{"compound": "gaseous Rh(CO)2", "system": "name: dicarbonylrhodium", "method": "r2SCAN-D4//ωB97X-D3(BJ)", "remark": "not checked against measurements", "first vertical ionization energy [eV]": 8.35, "vertical electron affinity [eV]": 1.49, "adiabatic electron affinity [eV]": 2.23, "E(neutral) − E(anion) at the anion's equilibrium geometry [eV]": 2.47}
{"compound": "gaseous Si(CH2tBu)(OMe)3", "system": "name: trimethoxy(neopentyl)silane", "method": "ωB97M-V//ωB97X-D3(BJ)", "remark": "not checked against measurements", "first vertical ionization energy [eV]": 9.81, "adiabatic ionisation energy [eV]": 8.86}
{"compound": "gaseous C6H5I", "system": "name: iodobenzene", "method": "r2SCAN-D4//ωB97X-D3(BJ)", "remark": "this method's mean absolute error is over its lab check's limit", "first vertical ionization energy [eV]": 8.48}
{"compound": "gaseous TiCl4(NMe3)", "system": "name: tetrachloro(trimethylamine)titanium", "method": "B2GP-PLYP-D3(BJ)//ωB97X-D3(BJ)", "remark": "not checked against measurements", "first vertical ionization energy [eV]": 10.30, "adiabatic ionisation energy (cation relaxes to weakly associated fragments) [eV]": 8.18, "vertical electron affinity [eV]": 1.87, "adiabatic electron affinity [eV]": 2.39, "E(neutral) − E(anion) at the anion's equilibrium geometry [eV]": 2.73}
{"compound": "gaseous TaOF", "system": "name: fluorooxotantalum", "method": "CCSD(T)//ωB97X-D3(BJ)", "remark": "not checked against measurements", "first vertical ionization energy [eV]": 8.24, "adiabatic ionisation energy [eV]": 8.17, "vertical electron affinity [eV]": 1.46, "adiabatic electron affinity [eV]": 1.69}
{"compound": "gaseous Co(CO)(NO)(PF3)", "system": "name: carbonyl(nitrosyl)(trifluorophosphine)cobalt", "method": "r2SCAN-D4//ωB97X-D3(BJ)", "remark": "not checked against measurements", "first vertical ionization energy [eV]": 8.31, "adiabatic ionisation energy [eV]": 7.99, "vertical electron affinity [eV]": 1.63, "adiabatic electron affinity [eV]": 2.16}
{"compound": "gaseous HfCl3(NMe2)", "system": "name: trichloro(dimethylamido)hafnium", "method": "B2GP-PLYP-D3(BJ)//ωB97X-D3(BJ)", "remark": "not checked against measurements", "first vertical ionization energy [eV]": 9.17, "adiabatic ionisation energy [eV]": 8.58, "adiabatic electron affinity [eV]": 0.50, "E(neutral) − E(anion) at the anion's equilibrium geometry [eV]": 1.54}
{"compound": "gaseous VO(OMe)3", "system": "name: trimethoxooxovanadium", "method": "PBE0-D3(BJ)//ωB97X-D3(BJ)", "remark": "not checked against measurements", "first vertical ionization energy [eV]": 9.56, "adiabatic ionisation energy [eV]": 9.35, "vertical electron affinity [eV]": 0.26, "adiabatic electron affinity [eV]": 1.40, "E(neutral) − E(anion) at the anion's equilibrium geometry [eV]": 2.44}